DFT results

When a neutral H interstitial defect in InSc<sub>2</sub>YN in P4/mmm (pure-element reservoirs, 30-atom supercell) is calculated with LDA (remark: doubtful: it includes the strain energy of another functional's geometry), the E<sub>form</sub> is -0.3 eV.

We ran HSE on a neutral Y vacancy in Al<sub>2</sub>Ga<sub>3</sub>Y in P-3m1 (pure-element reservoirs, 36-atom supercell) (remark: doubtful: it includes the strain energy of another functional's geometry) and found that its E<sub>form</sub> is 3.7 eV.

We ran PET-OMAD-S (machine-learned potential) on a neutral Zr vacancy (12-fold site) in ZrSc<sub>3</sub>O in Cm (pure-element reservoirs, 30-atom supercell) and found that its E<sub>form</sub> is 1.8 eV.

We ran r²SCAN on a neutral Pt vacancy in PtScMg in Pnma (pure-element reservoirs, 24-atom supercell) and found that its E<sub>form</sub> is 3.2 eV.